Computed values

Within DFT (r2SCAN), an O atom (bonded to 2 Ga and 1 Zn at 1.80 to 2.00 Å) in melt-quenched amorphous InGaZnO4 (quench rate 3 K/ps) (defect-free, quenched sample 1) (remark: such values missed their lab check; a learned potential made the glass) is found to have a ¹⁷O NMR quadrupolar coupling parameter C_Q of 4.76 MHz and a quadrupole asymmetry parameter η of 0.62.